DFT results

Ba2Ru2Si2C [C2/m] by r²SCAN => colour CIELAB (L*) 68, colour CIELAB (a*) 0.00, colour CIELAB (b*) -1, colour CIELAB (C*) 1
Ta2CuAu [P4mm] by r²SCAN => colour CIELAB (L*) 81, colour CIELAB (a*) 1, colour CIELAB (b*) 1, colour CIELAB (C*) 2
La3In7 [Cmmm] by r²SCAN => colour CIELAB (L*) 87, colour CIELAB (a*) -1, colour CIELAB (b*) 4, colour CIELAB (C*) 4
Ru2NiSi [P4/mmm] by r²SCAN => colour CIELAB (L*) 79, colour CIELAB (a*) 2, colour CIELAB (b*) 1, colour CIELAB (C*) 2
Ba2RuPtP [P4/nmm] by r²SCAN+rVV10 => colour CIELAB (L*) 65, colour CIELAB (a*) -1, colour CIELAB (b*) -7, colour CIELAB (C*) 7
tantalum monohydride [Cccm] by r²SCAN => colour CIELAB (L*) 77, colour CIELAB (a*) 1, colour CIELAB (b*) 2, colour CIELAB (C*) 2
CeZnGeO [P4/nmm] by r²SCAN => colour CIELAB (L*) 72, colour CIELAB (a*) 6, colour CIELAB (b*) 28, colour CIELAB (C*) 29
Ti6Pb2O [P-3m1] by r²SCAN => colour CIELAB (L*) 75, colour CIELAB (a*) 2, colour CIELAB (b*) 2, colour CIELAB (C*) 3